Computed values

BiNiSbO₆ (space group P4₂nm, tetragonal), temp. 600 K by r2SCAN+U => a-axis κph within one 100 nm crystallite 4.9 W m⁻¹ K⁻¹, κL along b in a single 100 nm grain 4.9 W m⁻¹ K⁻¹, phonon thermal conductivity in the c direction inside one 100 nm grain 4.7 W m⁻¹ K⁻¹
CaYO(BO3) (space group Pnma) by r²SCAN => Ca phonon band center 226 cm⁻¹, Y phonon band center 199 cm⁻¹, B phonon band center 884 cm⁻¹, O phonon band center 459 cm⁻¹